PBE run on CoGe2Mn (P6/mmm) finished: electronic DOS in a window of about ±0.4 eV centered on the Fermi energy = 0.656 states/eV per atom, spin polarization ratio near the Fermi energy = 11.38 %, maximum site-projected spin moment = 1.805 μB
PBE+D3(BJ) run on Au4BiPb (F-43m), Pb_i (q = 0) defect, 24 atoms/cell finished: electronic DOS in a window of about ±0.4 eV centered on the Fermi energy = 0.305 states/eV per atom